rhombohedral La2Sc (R32), (10-10) slab, 7.1 Å thin film
functional: r2SCAN+SOC
work function: 2.78 eV

Al5CuY3, (10-10)-oriented film, thickness t ≈ 12 Å (ordered-cell indices)
functional: DFT (PBEsol)
work function: 3.40 eV

cubic CuRhSnTi (F-43m), (1 1 0) slab, 8.8 Å thin film
functional: DFT (PBEsol)
work function: 4.44 eV

MoNiB2 (P21/m), (010) surface, 12.1 Å film
functional: DFT (PBEsol)
work function: 5.01 eV

rhombohedral IrPtRh2 (R-3m), (11-20) slab, 8.1 Å thin film
functional: HSE12s
work function: 4.77 eV

ThCr2Si2-type As2BaRu2 (I4/mmm), (1 0 1) slab, 11.8 Å thin film
functional: r2SCAN meta-GGA
work function: 4.19 eV

NbP3Ta2, (10-10)-oriented film, ~10 Å thick ({11-20} of the parent hexagonal lattice), outermost Ta replaced by Ti
functional: HSE06 hybrid DFT
work function: 3.93 eV

tetragonal AlAu2 (I41/amd), (0 0 1) slab, 11.4 Å thin film
functional: v2-sregTM
work function: 4.60 eV